Calculated properties

Compound, Space group, System, Functional, Remark, Result
Ta6Mo, R-3, -, HSE06 hybrid DFT, -, density of states within about 0.2 eV of the Fermi level 0.863 states/eV per atom
Au6 Pd2 Ta1, #12, "(100) surface plane, 11.7 Å film", r2SCAN meta-GGA, doubtful, density of states within about 0.2 eV of the Fermi level 0.464 states/eV per atom
Mg5 Y1, #123, "(101) surface plane, 6.7 Å film", GGA-PBEsol, doubtful, density of states within about 0.2 eV of the Fermi level 0.938 states/eV per atom
Ir1 Si2 Y2, #127, "(100) surface plane, 6.4 Å film", r²SCAN+SOC, -, density of states within about 0.2 eV of the Fermi level 0.783 states/eV per atom
Cu1 Rh3 Sc4, #123, "(110) surface plane, 6.7 Å film", r²SCAN+SOC, doubtful, density of states within about 0.2 eV of the Fermi level 0.542 states/eV per atom
Ta3 W1, -, "(110)-oriented slab, about 9 Å thick, with Mo for the outermost W", r2SCAN meta-GGA, -, density of states within about 0.2 eV of the Fermi level 0.959 states/eV per atom
Ca1 Ge1 Ta1, #129, "(101) surface plane, 3.6 Å film", HSE06 hybrid DFT, -, density of states within about 0.2 eV of the Fermi level 0.682 states/eV per atom
Ir1 Pt1, #141, "(001) surface plane, 11.6 Å film", r²SCAN+SOC, -, density of states within about 0.2 eV of the Fermi level 1.175 states/eV per atom
Ag8 Au1, #139, -, HSE06 hybrid DFT, -, density of states within about 0.2 eV of the Fermi level 0.221 states/eV per atom
Ag1 Al3, #129, "(001) surface plane, 15.8 Å film", r²SCAN+SOC, -, density of states within about 0.2 eV of the Fermi level 0.345 states/eV per atom
Fe1 Pt2 Ta1, #139, "(100) surface plane, 3.8 Å film", GGA-PBEsol, -, density of states within about 0.2 eV of the Fermi level 0.982 states/eV per atom; largest spin moment on one atom 2.525 μB
C1 S3 Y4, #139, "(100) surface plane, 5.4 Å film", HSE06 hybrid DFT, -, density of states within about 0.2 eV of the Fermi level 0.329 states/eV per atom
AuCu3-type YbIn₃, -, "(111) surface plane, 13.2 Å film", HISS, -, density of states within about 0.2 eV of the Fermi level 0.468 states/eV per atom
Al2 C1, #164, -, HSE06 hybrid DFT, -, density of states within about 0.2 eV of the Fermi level 0.113 states/eV per atom
Co1 Ni4 Pt5, #123, "(110) surface plane, 7.6 Å film", HSE06 hybrid DFT, -, density of states within about 0.2 eV of the Fermi level 0.360 states/eV per atom; spin polarisation near the Fermi level -18.33 %; largest spin moment on one atom 2.509 μB
FeB-type TiSi, Pnma, "(110) surface, 7.9 Å film", vdW-DF-cx, -, density of states within about 0.2 eV of the Fermi level 0.658 states/eV per atom
Ag1 Pd3 Te1, #11, "(010) surface plane, 9.4 Å film", r2SCAN meta-GGA, -, density of states within about 0.2 eV of the Fermi level 0.421 states/eV per atom
B3 V1, #166, "(112̄0) surface plane, 5.8 Å film", r²SCAN+D3(BJ), -, density of states within about 0.2 eV of the Fermi level 0.303 states/eV per atom
TiCoAl, Cmcm, "(001) surface, 6.0 Å film", mBEEF, -, density of states within about 0.2 eV of the Fermi level 0.804 states/eV per atom
Ag1 W6, #12, -, r2SCAN meta-GGA, -, density of states within about 0.2 eV of the Fermi level 0.489 states/eV per atom
PuOF, P4/nmm, "(100) surface, 9.8 Å film", rMS-RPBEl, doubtful, density of states within about 0.2 eV of the Fermi level 1.471 states/eV per atom; spin polarisation near the Fermi level 100 %
As1 C1 Cr3, #63, "(110) surface plane, 8.4 Å film", r2SCAN meta-GGA, not the ground state; doubtful, density of states within about 0.2 eV of the Fermi level 0.491 states/eV per atom; spin polarisation near the Fermi level 20.88 %; largest spin moment on one atom 3.042 μB
Al2 Fe1 Sc1, #123, -, HSE06 hybrid DFT, -, density of states within about 0.2 eV of the Fermi level 0.294 states/eV per atom; spin polarisation near the Fermi level 24.51 %; largest spin moment on one atom 2.669 μB
Ag2 Al1 Co3, #12, "(100) surface plane, 16.2 Å film", WC, "doubtful: the cells may differ in a second way, such as a distortion that only some of them made, so their differences needn't come from the stated change", density of states within about 0.2 eV of the Fermi level 0.920 states/eV per atom; spin polarisation near the Fermi level -62.47 %